DFT results

At the r2SCAN meta-GGA level, O vacancy in the vicinity of the a-In3GaZn2O8/a-Al2O3 interface (0.6 Å into the amorphous In3GaZn2O8 from interface 2, total charge 0, reaction: the O vacancy + H2 → 2 H on its cations) (remark: one path at one site in one model; the products have a lower arrangement; not checked against measurements) shows a final-state energy relative to the isolated neutral site and gas-phase H2 of 0.07 eV. At the HSE06 hybrid DFT level, O vacancy in the vicinity of the a-InGa3Zn2O8/a-HfO2 interface (0.7 Å into the amorphous InGa3Zn2O8 from interface 2, total charge 0, reaction: the O vacancy + H2 → 2 H on its cations) (remark: one path at one site in one model; may include a change elsewhere in the stack; not checked against measurements) shows a final-state energy relative to the isolated neutral site and gas-phase H2 of -0.57 eV. According to HSE06 hybrid DFT, an O vacancy near the interface of orthorhombic Hf0.5Zr0.5O2(100) on amorphous SiO2 (1.8 Å into the amorphous SiO2 from interface 1, total charge 0, reaction: Si-Si + H2 → Si-H + H-Si) (remark: one path at one site in one model; may include a change elsewhere in the stack; the products have a lower arrangement; not checked against measurements) has a final-state energy relative to the isolated neutral site and gas-phase H2 of 0.50 eV. According to RPBE, O vacancy in the vicinity of the a-InGaZnO4/a-Al2O3 interface (5.1 Å into the amorphous Al2O3 from interface 1, total charge 0, reaction: the O vacancy + H2 → 2 H on its cations) (remark: one path at one site in one model; not checked against measurements) has a final-state energy relative to the isolated neutral site and gas-phase H2 of 0.76 eV. At the HISS level, an O vacancy near the amorphous Al2O3/β-Ga2O3(-201) interface (5.0 Å into the amorphous Al2O3 from interface 1, total charge 0, reaction: the O vacancy + H2 → 2 H on its cations) (remark: one path at one site in one model; not checked against measurements) shows a final-state energy relative to the isolated neutral site and gas-phase H2 of -0.39 eV. According to HISS, O vacancy in the vicinity of the a-InGaZn4O7/a-Al2O3 interface (0.2 Å into the amorphous InGaZn4O7 from interface 2, total charge 0, reaction: the O vacancy + H2 → 2 H on its cations) (remark: one path at one site in one model; an end point may not be fully relaxed; the path dips below its end; not checked against measurements) has a final-state energy relative to the isolated neutral site and gas-phase H2 of 0.39 eV. At the r2SCAN+rVV10 level, O vacancy in the vicinity of the a-InGaZn4O7/a-HfO2 interface (0.6 Å into the amorphous InGaZn4O7 from interface 1, total charge 0, reaction: the O vacancy + H2 → 2 H on its cations) (remark: one path at one site in one model; the H2 is bound to the site; the products have a lower arrangement; not checked against measurements) shows a final-state energy relative to the isolated neutral site and gas-phase H2 of -0.27 eV. At the r2SCAN+rVV10 level, O vacancy in the vicinity of the a-InGa3Zn2O8/a-Al2O3 interface (0.3 Å into the amorphous InGa3Zn2O8 from interface 1, total charge 0, reaction: the O vacancy + H2 → 2 H on its cations) (remark: one path at one site in one model; the products have a lower arrangement; not checked against measurements) shows a final-state energy relative to the isolated neutral site and gas-phase H2 of 0.92 eV.